H2O adsorbed on a full inhibitor layer of 1-hexyne (bound by BuCCH → C6H9* + ½ H2; 5.4 per nm²) on clean W(110) (1.48 nm² periodic slab model) was studied in optB88-vdW//r²SCAN+rVV10 (remark: r2SCAN+rVV10 missed its lab check on layers' densities and losses), where its molecular ΔE_ads (negative for binding) equals -0.39 eV.
Within transition-state theory on optB88-vdW//r²SCAN+rVV10, HfCl4 adsorbed on a full inhibitor layer of 1,2-ethanedithiol (bound by ethanedithiol + OH* → C2H5S2* + H2O; 3.3 per nm²), less one molecule per cell, on a-HfO2 slab with 6.7 surface OH per nm² (surface cell area 1.19 nm², p = 10 Pa) (remark: not checked against measurements; one patch of a glass that a learned potential made; with estimated vibrations) is found to have a log10 θ_mol,eq (fractional, non-reactive) at 250 °C of -0.7.
Within r²SCAN+rVV10, the reaction C8H20NSi* + H2O → SiMe2(nBu)(NMe2) + OH* at a full inhibitor layer of butyl(dimethylamino)dimethylsilane (bound by SiMe2(nBu)(NMe2) → SiC8H20N* + ½ H2; 1.9 per nm²) on bare Ru(0001) (1.57 nm² cell) (remark: this method missed its lab check on layers' densities and losses) is found to have an activation energy from the adsorbed state of 0.92 eV, an apparent barrier (transition state vs. separated reactants) of 0.49 eV, a final-state energy with products adsorbed, relative to reactants at infinite separation of -0.19 eV, a reaction energy from the separated reactants to the separated products of 0.99 eV and an energy cost of desorbing the volatile by-product of 1.19 eV.
Within transition-state theory on r²SCAN+rVV10, trimethylindium adsorbed on a full inhibitor layer of aniline (bound by aniline → C6H6N* + ½ H2; 4.5 per nm²), less one molecule per cell, on clean TiN(100) (surface cell area 1.78 nm², p = 10 Pa) (remark: not checked against measurements; with estimated vibrations) is found to have a log10 θ_mol,eq (fractional, non-reactive) at 250 °C of -4.6.
Within transition-state theory on rev-vdW-DF2//r²SCAN+rVV10, the reaction O-[C3H9Si]* + Mn(iPr-amd)2 → O-Mn(iPr-amd)* + [C3H9Si]iPr-amd (Mn(iPr-amd)2 = bis(N,N'-diisopropylacetamidinato)manganese) at a full inhibitor layer of (dimethylamino)trimethylsilane (bound by SiMe3(NMe2) + H* → SiC3H9* + C2H7N; 0.7 per nm²) on methylated amorphous SiO2 (a model of SiOCH), with 2.8 Si-CH3 and 1.4 OH per nm² (1.45 nm² cell, gas at 10 Pa) (remark: not checked against measurements; one patch of a glass that a learned potential made; the slab may have a lower form; with estimated vibrations) is found to have a log10(k/s⁻¹) from the adsorbed state at 250 °C of -12.4.
The reaction HfCpCl3 → Hf(C5H5)Cl2* + Cl* (HfCpCl3 = trichloro(cyclopentadienyl)hafnium) at a full inhibitor layer of acetic acid (bound by AcOH → C2H3O2* + ½ H2; 6.7 per nm²) on clean Cu(111) (1.48 nm² periodic slab model) was studied in rev-vdW-DF2//r²SCAN+rVV10 (remark: not checked against measurements; the inhibitors move aside, over an unknown barrier), where its final-state energy with products adsorbed, relative to reactants at infinite separation equals -0.55 eV.